Calculated properties

| Crystal | System | Functional | Remark | Result |
|---|---|---|---|---|
| fcc Ir Σ27 (1 -4 1)/(-11 -4 5) asymmetric grain boundary (θ = 35.4°) with interstitial O | site ranked 16 of 123 by stability with a machine-learned interatomic potential (1 = most stable), 1.06 solute atoms/nm² | PBEsol + SOC + Landauer transport | the same calculation in r2SCAN missed its lab check on pure metals' clean boundaries; the solute changed the boundary's structure | specific resistance added to the clean boundary's -0.006 fΩ m²; specific resistance 0.643 fΩ m²; mean electron reflection probability (incident from the (1 -4 1) grain) 55.5 %; mean electron reflection probability (incident from the (-11 -4 5) grain) 55.2 %; Landauer conductance per area 0.8619 ×10¹⁵ S/m² |
| Cu at the Σ3 (112)[1-10] symmetric tilt grain boundary in fcc Rh | substituting for Rh, 5.65 solute atoms per nm² | r²SCAN + Landauer transport | this method missed its lab check on pure metals' clean boundaries; may not be converged | specific resistance added to the clean boundary's 0.085 fΩ m²; specific resistance 0.453 fΩ m²; mean electron reflection probability 51.2 %; Landauer conductance per area 1.130 ×10¹⁵ S/m² |
| Al at the Σ3 (111) symmetric tilt boundary about [1-10] in bcc W | substitutional at W site, 2.87 solute atoms/nm² | LAK + Landauer transport | the same calculation in r2SCAN missed its lab check on pure metals' clean boundaries; the functionals differ widely on the added resistance; may not be converged | specific resistance added to the clean boundary's 0.66 fΩ m²; specific resistance 2.33 fΩ m²; mean electron reflection probability 63.2 %; Landauer conductance per area 0.2711 ×10¹⁵ S/m² |
| Ni substituting for Al at the Σ7 (321)[-111] symmetric tilt grain boundary in CsCl-type RuAl | 3.0 solute atoms per nm² | LAK + Landauer transport | the same calculation in r2SCAN missed its lab check on pure metals' clean boundaries; may not be converged | specific resistance added to the clean boundary's 0.24 fΩ m²; specific resistance 1.42 fΩ m²; mean electron reflection probability 66.0 %; Landauer conductance per area 0.4645 ×10¹⁵ S/m² |
| Zn substituting for Ti at the (113) twin boundary in C54 TiSi2 | 1.4 solute atoms per nm², with a the shortest axis and c the longest | r²SCAN + Landauer transport | this method missed its lab check on pure metals' clean boundaries; may not be converged | specific resistance added to the clean boundary's 0.22 fΩ m²; specific resistance 1.89 fΩ m²; mean electron reflection probability 53.2 %; Landauer conductance per area 0.2810 ×10¹⁵ S/m² |
| F impurity in a Σ3 [1-10](112) symmetric tilt boundary of FCC Cu | substitutional at Cu site, 1.6 solute atoms/nm² | PBEsol + Landauer transport | the same calculation in r2SCAN missed its lab check on pure metals' clean boundaries; may not be converged | specific resistance added to the clean boundary's 0.149 fΩ m²; specific resistance 0.253 fΩ m²; mean electron reflection probability 22.2 %; Landauer conductance per area 0.8771 ×10¹⁵ S/m² |
| magnesium-containing [1-10] symmetric tilt boundary Σ11(113) in bcc molybdenum | substitutional at Mo site, 3.04 solute atoms/nm² | LAK + Landauer transport | the same calculation in r2SCAN missed its lab check on pure metals' clean boundaries; may not be converged | specific resistance added to the clean boundary's 0.247 fΩ m²; specific resistance 1.16 fΩ m²; mean electron reflection probability 57.6 %; Landauer conductance per area 0.4983 ×10¹⁵ S/m² |
| cobalt on the Ni sublattice at the Σ3 (111)[1-10] symmetric tilt grain boundary in NiAl with the CsCl structure | with 1.76 solute atoms per square nanometre | PBEsol + Landauer transport | the same calculation in r2SCAN missed its lab check on pure metals' clean boundaries; what a magnetic solute adds depends strongly on the functional; the functionals differ on the solute's moment; may not be converged; its magnetic state is unsure | specific resistance added to the clean boundary's 0.053 fΩ m²; specific resistance 0.732 fΩ m²; mean electron reflection probability 44.3 %; Landauer conductance per area 0.6049 ×10¹⁵ S/m² |